Computed values

An In atom (neighbours O at 2.05, 2.07, 2.21 and 2.25 Å; H at 1.84 Å; nearest metal In at 3.08 Å; 1.84 Å from the defect) at an O vacancy holding one H (charge +1; as H on metal; the missing O was bonded to 2 In and 1 Zn; nearest metals In at 2.0 Å, In at 2.2 Å, Zn at 2.6 Å, Ga at 3.4 Å and Ga at 3.6 Å) in a-InGaZnO$_4$ was studied in DFT-r2SCAN (remark: not checked against measurements; a learned potential made the glass; includes a lasting rearrangement of the glass; without the cell's charged background, about 0.2 eV higher per unit of positive charge; with the core hole its sign may differ), where its initial-state indium 1s core-electron binding energy minus its mean value in the film without defects equals 0.64 eV and its In 1s binding energy shift in the initial-state approximation, relative to the same atom without the defect equals 0.78 eV.